At the r²SCAN level, Al on Si's site next to interstitial H in alpha-quartz SiO2 [P3221] (net spin 0 μB at charge 0 and 1 μB at charge -1) (remark: one charge is never the lowest (negative U); from an extrapolated curve; such values missed their lab check) shows a relaxation energy (charge -1, from the geometry of charge 0) of 2.98 eV.

At the r2SCAN+rVV10 level, (001)-oriented tetragonal P4mm PbTiO₃ sandwiched between SrO-terminated SrRuO₃(001) (bottom) and Ag(001) (top), with the electrodes shorted (17 cation planes thick, ending in TiO2, cubic perovskite SrRuO3 and fcc Ag strained to fit the film, abrupt single-domain model, polarized away from the top interface, reached by spontaneous reversal from the opposite polarity) (remark: not checked against measurements; the top electrode is strained by up to 5.0%; sensitive to the k-mesh; carriers spilled into the film in r2SCAN+rVV10, so barriers and fields reflect a pinned band edge, not the interface) shows an electric displacement field in the film's middle of 65.4 μC/cm².

At the LDA level, monoclinic (P21/c) HfO2 with Sc on 6.25% of the cation sites and Mo on 3.12% of the cation sites (stress-free, one quasi-random Hf29Sc2MoO64 cell) (remark: not checked against measurements) shows a shortest edge of the pseudocubic cell of 5.040 Å, a middle edge of the pseudocubic cell of 5.133 Å and a longest edge of the pseudocubic cell of 5.207 Å.

At the r2SCAN+rVV10//rev-vdW-DF2 level, MoF₆ on Si-terminated tetragonal MoSi₂(112) with 4.8 preadsorbed I atoms per nm² (1.24 nm² cell) (remark: the same calculation in rev-vdW-DF2 missed its lab check on clean surfaces; the surface itself rearranges; the layer rearranges into a higher form than its reference, and a lower one may exist; a ligand has nearly left the adsorbed molecule) shows an adsorption energy (negative if bound) of -1.76 eV and a change in adsorption energy from the clean surface (positive if weaker) of 1.40 eV.

At the PBEsol on r2SCAN geometries level, phosphorus in place of an ruthenium atom in amorphous Ru₇₂B₂₈ (mean over sites) (remark: not checked against measurements; a learned potential made the glass) shows a substitution energy (against bulk P and bulk Ru) of -0.52 eV.

According to r2SCAN+rVV10//rev-vdW-DF2, HCHO* → CH₂* + O* on Ir(111) with 2.5 Me-amd per nm² (1.61 nm² cell, Me-amd: N,N'-dimethylacetamidinate) (remark: the same calculation in rev-vdW-DF2 missed its lab check on clean surfaces' barriers) has an activation barrier from the adsorbed reactant of 1.13 eV and a reverse activation barrier from the separately adsorbed products of 1.23 eV.

According to r2SCAN-D4//ωB97X-D3(BJ), the gas-phase ion-pair formation e⁻ + SeCl(NEt2) → Se(NEt2)⁺ + Cl⁻ + e⁻ (remark: not checked against measurements) has a thermochemical threshold energy at 0 K of 6.48 eV.

According to a mean-field microkinetic model on optB88-vdW//rev-vdW-DF2 (worse than guessing on published processes), thermal ALD of TiSi on Si-terminated TiSi(210) (axes b < c < a) from Ti(C6H6)2, then SiH2Cl2 (doses: 10 Pa for 2 s then 100 Pa for 10 s, with 5 s purges) (remark: this model missed its lab check; the model has no sink for the precursor's carbon, so any that stays limits growth; some by-products' volatility is assumed; no growth of TiSi, with solid SiC favoured; that may be false, as this functional puts deposition too far uphill) has a net Si growth per cycle (100 °C) of 0.00 atoms/nm², a net Ti growth per cycle (100 °C) of 0.00 atoms/nm², a net Si growth per cycle (200 °C) of 0.00 atoms/nm², a net Ti growth per cycle (200 °C) of 0.00 atoms/nm², a net Si growth per cycle (300 °C) of 0.046 atoms/nm² and a net Ti growth per cycle (300 °C) of 0.023 atoms/nm².

At the HSE06 + one-dimensional multiphonon theory level, Nb on Al's site in alpha-Al2O3 [R-3c] (net spin 2 μB at charge 0 and 3 μB at charge -1) (remark: such values missed their lab check badly, and real capture can be far faster) shows a direct multiphonon capture cross-section at 300 K (electron capture at charge 0) of 9.9e-17 cm², a direct multiphonon capture cross-section at 150 K (electron capture at charge 0) of 1.2e-16 cm², a direct multiphonon capture cross-section at 450 K (electron capture at charge 0) of 1.1e-16 cm², a direct multiphonon capture coefficient at 300 K (electron capture at charge 0) of 1.9e-09 cm³/s and an activation energy of the capture cross-section near 300 K (electron capture at charge 0) of 0.00 eV.

According to r²SCAN, the (11-21)[1-100] symmetric tilt grain boundary in hcp Ti (pulled along its normal at 0 K with the lateral lattice held, 36-site bicrystal 5.1 Å across at its narrowest with boundaries 13 Å apart, 450 eV cutoff, strain counted from the clean bicrystal's length, tension positive) (remark: a lower structure of the boundary may exist; the cell's two boundaries interact) has a normal stress (at 0% strain) of 0.0 GPa, a normal stress (at 3% strain) of 4.7 GPa, a normal stress (at 6% strain) of 8.5 GPa, a normal stress (at 9% strain) of 11.6 GPa, a normal stress (at 12% strain) of 14.0 GPa and a normal stress (at 15% strain) of 15.7 GPa.

At the r²SCAN level, an O vacancy with added NH near the interface of monoclinic HfO2(001) on amorphous SiO2 (0.2 Å into the monoclinic HfO2 from interface 1) (remark: one site in one model; not checked against measurements) shows a binding energy (positive if bound) relative to a free NH radical (charge +1 before and after) of 4.96 eV, a binding energy (positive if bound) relative to a free NH radical (charge 0 before and after) of 6.82 eV and a binding energy (positive if bound) relative to a free NH radical (Fermi level at the CBM of monoclinic HfO2) of 6.71 eV.

According to optB86b-vdW on r2SCAN geometries, the Reᵢ defect in palladium silicide [No. 189] (remark: not checked against measurements; it pushes an atom of Pd off its site) has a solution energy (against bulk Re) of 2.51 eV.

At the binary-encounter-Bethe (BEB) theory on G0W0 levels//ωB97X-D3(BJ) level, gaseous CoF (name: cobalt monofluoride) (remark: not checked against measurements; a ground state's spin is unsure; spin-contaminated) shows an electron-impact ionization rate coefficient (Maxwellian electrons, kT = 2 eV) of 2e-16 m³/s, an electron-impact ionization rate coefficient (Maxwellian electrons, kT = 3 eV) of 1.3e-15 m³/s, an electron-impact ionization rate coefficient (Maxwellian electrons, kT = 5 eV) of 7.5e-15 m³/s and an electron-impact ionization rate coefficient (Maxwellian electrons, kT = 10 eV) of 3.6e-14 m³/s.

At the r2SCAN with half a core hole level, an O atom (neighbours Ga at 1.86 Å (which has 4 O), In at 2.12 Å (6 O), In at 2.30 Å (6 O), Zn at 2.39 Å (5 O)) in amorphous In-Ga-Zn oxide (In:Ga:Zn = 2:3:1) (defect-free, quenched sample 4, 1 eV broadening, energy scale calibrated to ZnO's measured peak) (remark: such values missed their lab check; a learned potential made the glass) shows an onset of the O K-edge absorption (where the cross-section reaches 0.25 Mb) of 531.86 eV, a centroid of the O K-edge absorption (over 528 to 548 eV) of 538.58 eV, a peak energy of the O K-edge absorption (1st of 3 peaks) of 535.4 eV, a peak energy of the O K-edge absorption (2nd of 3 peaks) of 537.7 eV and a peak energy of the O K-edge absorption (3rd of 3 peaks) of 540.6 eV.

At the HSE06 level, the C vacancy (V_C) near the SiO₂/4H-SiC(11̄00) interface (0.2 Å into the 4H-SiC from interface 2, at a site bonded to 1 O + 3 Si) (remark: one site in one model; the defect moves or rebonds away from this site; includes a wider rearrangement of the stack; this method missed its lab check) shows a transition level above valence band of 4H-SiC (+2/0) of 0.31 eV, a transition level below conduction band of 4H-SiC (+2/0) of 2.82 eV, a transition level above valence band of amorphous SiO2 (+2/0) of 2.81 eV and a transition level below conduction band of amorphous SiO2 (+2/0) of 4.66 eV.

According to LDA, antipolar orthorhombic (Pbca) Hf0.5Zr0.5O2 with N on 3.12% of the anion sites and compensating vacancies on 1.56% of the O sites (clamped to the polar phase's (111) plane at 0% biaxial strain, in its own lowest orientation, one quasi-random Hf16Zr16O61N2 cell) (remark: not checked against measurements) has an energy relative to the polar Pca21 film of -11.3 meV per formula unit.

At the r²SCAN level, a Zn atom (bonded to 4 O; 3.16 Å from the defect) at an O vacancy (charge +2; the missing O was bonded to 2 In and 1 Zn; nearest metals Zn at 2.4 Å, Zn at 2.6 Å, In at 2.7 Å, In at 3.0 Å and In at 3.1 Å) in amorphous In-Ga-Zn-O (In:Ga:Zn = 2:1:3) (remark: not checked against measurements; a learned potential made the glass; without the cell's charged background, about 0.2 eV higher per unit of positive charge; with the core hole its sign may differ) shows an initial-state Zn 1s binding-energy shift (relative to its element's mean in the defect-free film) of 0.20 eV and an initial-state Zn 1s binding-energy shift (relative to the same atom without the defect) of -0.06 eV.

At the rev-vdW-DF2 level, an ordered monolayer of the phosphonic acid C11H25O4P (R-PO(OH)2 → RPO3H* + ½ H2, R = 11-hydroxyundecyl) on Ni(111) (clean surface) (3.85 molecules per nm², 1 per cell) (remark: this kind of calculation missed its lab check; such changes were mostly too negative) shows a change in work function on coating of -1.66 eV.

At the r²SCAN level, Ga on Ge's site next to a vacancy of Ge in diamond-cubic Ge [Fd-3m] (at the measured lattice, charge -1, atom: Ga with 3 Ge at 2.42 Å, part of the defect) (remark: the ground state's spin is unsure) shows a Bader charge of Ga (ground state) of 0.36 e.

At the ωB97X-D3(BJ) level, gaseous BCpMe2⁺ (doublet, cation of: (cyclopentadienyl)dimethylborane) shows a zero-point energy of 4.374 eV.

According to r2SCAN+rVV10, a zero-bias junction of w-Al₀.₈₆Sc₀.₁₄N(0001) with N-terminated NbN(111) on both sides (8 cation planes thick, ordered alloy with zigzag chains of the rarer cation, rock-salt NbN strained to fit the film, single domain) (remark: not checked against measurements; an electrode reconstructed; an interface reacted) has an out-of-plane zero-field polarization of the structure in the film's middle (counted from the layered hexagonal structure) of 119.7 μC/cm², an electric displacement field in the film's middle of 118.2 μC/cm² and an out-of-plane strain in the film's middle (relative to the bulk at the same in-plane lattice) of -0.3 %.

According to r2SCAN on r2SCAN+rVV10 geometries, a surface O atom (bonded to 3 La, and to Hf of the adsorbate; 1.0 Å below the adsorbate-free surface's top heavy atom) beside the adsorbed product of the step O-Hf(C5H5)(NMe2)2* + H2O → O-Hf(C5H5)(NMe2)(OH)* + HNMe2 (earlier: HfCp(NMe2)3 binds at O-H and loses NMe2 as HNMe2) on (0001)-oriented hexagonal La₂O₃ with a hydroxylated surface carrying 10.0 OH sites per nm² (coverage 0.83 per nm²) (remark: one of several forms of this termination; the surface is metastable, as it has a lower form; the product may have lower forms; a little less sure, as it converged slowly) has a Bader charge of O (with the core hole, counting its charge) of -0.81 e.

At the ωB97M-V/SMD//B3LYP-D4 level, the third transition state in the aqueous cleavage of the Si-Si bond of Si(SiH3)F2-SiH3 (a cluster model of silicon) by F⁻ (6 further explicit waters, etchant at 1 mol/L, associative path; at this point: H transfer) shows an intrinsic atomic orbital charge on the central Si of 1.66 e and an intrinsic atomic orbital charge on the leaving Si of -0.28 e.

According to PBEsol + non-self-consistent spin-orbit coupling on rescaled r2SCAN geometries, a freestanding 1.14 nm thick membrane with (110) surface orientation, made of tungsten disilicide [No. 139] (5 atomic layers, with 5.6 H atoms/nm² adsorbed in an ordered layer on the top face) has a density of states at the Fermi level (per atom of the conductor) of 0.395 states/(eV atom).

According to HSE06 on r2SCAN geometries, interstitial W in a-SiCN:H with 21 at.% H (charge +4, Fermi level at mid-gap, mean over cells' lowest sites) (remark: not checked against measurements; the glass is a bond-switching model; the guest binds to a flaw of the glass in some cells; the glass settled further in some cells) has a solution energy (against a free W atom) of -0.81 eV.

At the PBEsol level, a single Pd adatom on hydroxylated monoclinic HfO2(-111), with 2.3 terminal OH and 2.3 bridging OH per nm² (unreacted with the surface) (remark: the same calculation in r2SCAN+rVV10 missed its lab check) shows a binding energy against the free atom (positive if bound) of 2.68 eV.

According to optB88-vdW//rev-vdW-DF2, the reaction RhF6* + Al* → RhF5* + AlF* on Rh(111) precovered with 11.9 Al per nm² (1.01 nm² cell) (remark: the same calculation in rev-vdW-DF2 missed its lab check on clean surfaces' barriers; the search may have missed a lower arrangement of the layer; the saddle is mainly another motion than the bond's breaking; further bonds break past the saddle) has an energy of the transition state less that on the clean surface, both relative to the gas of -3.90 eV.

According to r2SCAN+rVV10, a C atom (in C2H6N; bonded to 3 H and N; one of 2 alike) of the adsorbed product of the step Ta(NMe2)5 → Ta(NMe2)4* + NMe2* on bare (101) surface of anatase TiO₂ (coverage 0.86 per nm²) (remark: the product may have lower forms) has a shortest bond length C-H of 1.08 Å, a longest bond length C-H of 1.10 Å, a bond length C-N of 1.45 Å and a height above the adsorbate-free surface's top heavy atom of 2.1 Å.

According to DD-PBE0 + transition-state theory with r2SCAN prefactors, an O vacancy holding one H in amorphous In-Sc oxide (In:Sc = 5:1) (mean over sites) (remark: a learned potential made the glass; not checked against measurements; in r2SCAN it would probably ionise first at some sites) has a log10 of the lowest-barrier hop's rate per second (charge +1, from H on metal to a hydroxyl, at 100 °C) of -6.0, a log10 of the lowest-barrier hop's rate per second (charge +1, from H on metal to a hydroxyl, at 250 °C) of -0.5 and a log10 of the lowest-barrier hop's rate per second (charge +1, from H on metal to a hydroxyl, at 400 °C) of 2.6.

At the PBEsol level, the band of the bend of NH bonded to Ru and Si (mixed with the bend of CH bonded to two C and Ru; the higher in wavenumber of 2 such; one mode per cell) at the reacting site after the step N-H* + RuCp2 → N-Ru(C5H5)* + CpH on β-Si3N4(0001) with 6.0 NH2 and 6.0 NH per nm² (1.5 nm² cell) (remark: such values missed their lab check in r2SCAN+rVV10; the product may have lower forms) shows a harmonic wavenumber of 996 cm-1.

According to ωB97M-V//ωB97X-D3(BJ), the gas-phase dissociation Nb(O)Et3⁻ → NbEt3 + O⁻ (remark: not checked against measurements) has a dissociation energy at 0 K of 6.98 eV.

At the B2GP-PLYP-D3(BJ)//ωB97X-D3(BJ) level, the gas-phase dissociative electron attachment e⁻ + SeCl(OtBu) → Se(OtBu)⁻ + Cl (remark: not checked against measurements) shows a thermochemical threshold energy at 0 K of 0.83 eV.